Computed values

## Mn2SnS6 in C2/m
r2SCAN+rVV10 results
conduction-band effective mass: 1.70 m0

## InVF6 in P-31c
r2SCAN+U results
conduction-band effective mass: 31.00 m0

## Ba2Ta2O7 in Cmcm
DFT (r2SCAN) results
conduction-band effective mass: 1.30 m0

## SiP in C2/m
r2SCAN+rVV10 results
conduction-band effective mass: 0.50 m0

## pyrite-type MgTe2 in Pa-3
r2SCAN+rVV10 results
conduction-band effective mass: 0.58 m0

## YAgTeS in P21
r2SCAN+rVV10 results
conduction-band effective mass: 0.66 m0

## KFe2Se3 in Cmcm
DFT (r2SCAN) results
conduction-band effective mass: 4.80 m0

## KCrAlH6 in P-6m2
DFT (r2SCAN) results
conduction-band effective mass: 0.57 m0

## MgVF4 in Cmmm
r2SCAN+U results
conduction-band effective mass: 0.55 m0

## SrCa2PdO5 in Immm
DFT (r2SCAN) results
conduction-band effective mass: 0.32 m0

## Na3V3O8 in C2/m
r2SCAN+U results
conduction-band effective mass: 29.00 m0

## Li2BaU2S7 in I4/mmm
DFT (r2SCAN) results
conduction-band effective mass: 6.80 m0

## Bi2CdF12 in P-1
r2SCAN+rVV10 results
conduction-band effective mass: 0.83 m0

## Ca2ScPaN4 in P2/m
DFT (r2SCAN) results
conduction-band effective mass: 0.56 m0

## Rb4Cd3Cl10 in I4/mmm
r2SCAN+rVV10 results
conduction-band effective mass: 0.46 m0

## RbAuPo in Pmma
r2SCAN+rVV10 results
conduction-band effective mass: 0.33 m0